Computed values

Q: What does r2SCAN+rVV10 give for the PtS2(1L)/Ga2Te3(1L) stack (polar Ga2Te3, α-In2Se3 prototype) (PtS2 (2×2) rotated 30° on the four-coordinate face of the polar monolayer (√3×√3), the latter strained to match and polarized toward the interface) (remark: not checked against measurements; rough, as the gap is nearly or fully closed)?
A: The conduction band offset (PtS2's edge minus the polar layer's) is -0.352 eV and the conduction band edge of PtS2 relative to the vacuum below the polar layer is -5.279 eV.